Simulation summary

free-standing (0001) film of 5 cation layers cut from layered hexagonal (P63/mmc) AlN, clean slab, indexed to a 3.3 × 3.3 × 4.1 Å bulk cell | one-shot HSE06 on r2SCAN+rVV10 orbitals and geometries (remark: this method missed its lab check; the k-mesh can miss a band edge) | ionisation energy (from the bulk band edge, mean of both faces) 5.58 eV
non-crystalline In-Zn oxide of metal composition In:Zn = 1:1, O atom (bonded to 3 In and 1 Zn; 2.63 Å from the defect) at an O vacancy holding one H (charge +1; as H on metal; the missing O was bonded to 4 In; nearest metals In at 2.1 Å, In at 2.2 Å, In at 2.2 Å, In at 2.4 Å and Zn at 3.5 Å) | DFT-r2SCAN (remark: not checked against measurements; a learned potential made the glass; without the cell's charged background, about 0.2 eV higher per unit of positive charge; with the core hole its sign may differ) | initial-state O 1s binding-energy shift (relative to its element's mean in the defect-free film) 0.28 eV | initial-state O 1s binding-energy shift (relative to the same atom without the defect) 0.04 eV
gas-phase reaction SiH3(NiPr2) + H2O → SiH2(NiPr2)(OH) + H2 | PBE0-D3(BJ) | reaction enthalpy at 298 K -89.2 kJ/mol | reaction entropy at 298 K and 1 bar -37 J/(mol K)
elementary step CH3NC(CH)O* + * → CH3NC(C)O* + H* on Ru(10-11) | rev-vdW-DF2 (remark: this method missed its lab check) | activation barrier from the adsorbed reactant 0.52 eV
H/Si(100)-(2×1) at 1 ML coverage (one H on each dimerized Si), band of the C-H stretch of CH2 bonded to C and N (the lower in wavenumber of 2 such; 2 modes per cell) at the reacting site after the step Si-H* + Hf(NEtMe)4 → Si-Hf(NEtMe)3* + HNEtMe, cell area 1.2 nm² | rev-vdW-DF2 (remark: not checked against measurements; the product may have lower forms) | infrared intensity (per cell, field normal to the surface) 43 km/mol
amorphous InGaZnO4, O atom (bonded to 1 Ga and 2 Zn; 2.76 Å from the defect) at interstitial H (charge +1; as a hydroxyl; nearest metals In at 2.6 Å, In at 2.7 Å, Ga at 3.0 Å, Ga at 3.0 Å and Zn at 3.4 Å) | DFT-r2SCAN (remark: such values missed their lab check; a learned potential made the glass) | quadrupole coupling C_Q of ¹⁷O 5.98 MHz | field-gradient asymmetry η 0.31
aqueous cleavage of the Si-N bond of SiCl(OH)2-NHSiH3 (a cluster model of nitride with leftover Cl) by acid hydrolysis with H3O⁺, microsolvated by 3 extra waters, 1 mol/L etchant, associative route | DLPNO-CCSD(T)/CBS//B3LYP-D4 plus ωB97M-V/SMD solvation (remark: this method missed its lab check) | Gibbs energy of the product complex relative to the separated reactants (25 °C) -26.0 kJ/mol
first transition state in the aqueous cleavage of the Si-C bond of SiF3-CH3 (a cluster model of a low-k organosilicate) by acid hydrolysis with H3O⁺, 2 further explicit waters, etchant at 1 mol/L, associative path; at this point: Si-O forms | ωB97M-V/SMD//B3LYP-D4 | Si-C Wiberg bond order (bond to the leaving group) 0.85 | intrinsic atomic orbital charge on the central Si 1.96 e | intrinsic atomic orbital charge on the leaving C -0.94 e | Si-O Wiberg bond order (forming bond) 0.23